FeSi (Pm-3m), -1% biaxial strain in the (111) plane by MS0 => volume per atom 10.0 Å³/atom
NaLiNi2O4 (P-1) by BEEF-vdW => density of states within about 0.4 eV of the Fermi energy 0.251 states/eV per atom, spin polarization near EF 74.77 %, largest single-site spin moment (m_max) 0.773 μ_B, alloy formation enthalpy from the P21/c parent compounds NaNiO2 and LiNiO2 18.65 meV atom⁻¹
tetragonal CaYSe2 (P4/mmm) by DFT-r2SCAN => lattice parameter along the a axis 4.114 angstrom, c-axis lattice parameter 5.829 angstrom, density ρ 4.830 g/cm^3, average nearest-neighbor distance 2.909 angstrom
monoclinic Bi2Te2O7 (C2/m) by DFT-PBEsol => lowest zone-center optical phonon frequency (negative if imaginary) -72.69 cm⁻¹, ⟨ε∞⟩ 5.467, long-wavelength index of refraction (isotropic average) 2.338